zinc-blende Si0.5Ge0.5 (F-43m, #216), F_i–v_Si, an ordered alloy, net spin 2 μB at charge -1 and 1 μB at charge -2 by HSE (remark: the same atoms are lower as another defect; the spin is unsure; such values missed their lab check) -> energy released on relaxing charge state -1 from the equilibrium geometry of charge state -2 to its own 0.16 eV, dimensionless Huang–Rhys coupling constant S for the defect relaxing in charge state -1 from its charge -2 geometry 12, effective phonon energy ħΩ in charge state -1, along the -1/-2 configuration coordinate 14 meV, energy released on relaxing charge state -2 from the equilibrium geometry of charge state -1 to its own 0.15 eV, dimensionless Huang–Rhys coupling constant S for the defect relaxing in charge state -2 from its charge -1 geometry 11, effective phonon energy ħΩ in charge state -2, along the -1/-2 configuration coordinate 13 meV
a Ge dangling bond (backed by three Ge) near the interface of nitrided GeO2 on Ge(001), 0.9 Å into the Ge from interface 1, total charge 0, reaction: Ge• + H2 → Ge-H + H by HSE06 + transition-state theory with a kT/h prefactor (remark: one path at one site in one model; the released atom ends up bonded, not free; not checked against measurements) -> log10 of the forward rate constant (s⁻¹) from the ZPE-corrected barrier at 125 °C 2.2, log10 of the forward rate constant (s⁻¹) from the ZPE-corrected barrier at 400 °C 6.8
gas-phase reaction Mo(OiPr)4 → Mo(OiPr)3 + OiPr by ωB97M(2)//PBE0-D3(BJ) (remark: not checked against measurements; a ground state's spin is unsure) -> bond dissociation energy at 298 K (as an enthalpy) 337.4 kJ/mol
WC (P-6m2), dissolved Ru, rich limits set by the pure elements or spontaneous vacancies, ignoring other compounds by r²SCAN (remark: this method missed its lab check) -> Q (V_W mechanism, equilibrium, W-rich, from the most stable site) 10.36 eV, activation energy for W-vacancy-mediated diffusion at equilibrium under C-rich conditions, referenced to the most stable site 9.90 eV
reactant complex of the gas-phase reaction HfCpCl3 + HOSiH2OSiH2OH → Hf(OSiH2OSiH2OH)Cl3 + CpH, singlet; path: direct proton transfer from the second OH; second reactant: a molecular model of a pair of neighbouring silanols; surface modeled: silica by PBE0-D3(BJ)//ωB97X-D3(BJ) (remark: not checked against measurements) -> enthalpy relative to the separated reactants at 298 K -82.3 kJ/mol
O-site vacancy in a low-density amorphous InGaZnO4 model (4.75 g/cm³), 168-atom sample no. 2 by HISS + transition-state theory with r2SCAN prefactors (remark: a learned potential made the glass; not checked against measurements) -> log10 of the effective defect diffusivity in cm²/s at 100 °C, Fermi level at the conduction band minimum, including trapping at charge 0 -38.5, log10 of the effective defect diffusivity in cm²/s at 200 °C, Fermi level at the conduction band minimum, including trapping at charge 0 -30.3, log10 of the effective defect diffusivity in cm²/s at 300 °C, Fermi level at the conduction band minimum, including trapping at charge 0 -25.0, log10 of the effective defect diffusivity in cm²/s at 400 °C, Fermi level at the conduction band minimum, including trapping at charge 0 -21.2
a-SiO2 (4.1 OH/nm²), reaction O-H* + Hf(MeCp)2Me(OMe) → O-Hf(MeCp)2Me* + MeOH (Hf(MeCp)2Me(OMe) = methoxo(methyl)bis(methylcyclopentadienyl)hafnium) at a full inhibitor layer of (dimethylamino)trimethylsilane (bound by SiMe3(NMe2) + H* → SiC3H9* + C2H7N; 2.8 per nm²), 1.45 nm² cell, gas at 10 Pa by transition-state theory on HSE06-D3(BJ)//r2SCAN+rVV10 (remark: not checked against measurements; a higher saddle may lie on the way; a spectator ligand has slipped on or left its metal; one patch of a glass that a learned potential made; the slab has a lower form; with estimated vibrations) -> log10 kr (reverse reaction, kr in s⁻¹) at 250 °C 10.2
elementary step SiCl(CH3)2* + * → Si(CH3)2* + Cl* on Ni(111) by rev-vdW-DF2 (remark: this method missed its lab check) -> activation barrier relative to the adsorbed reactant 0.03 eV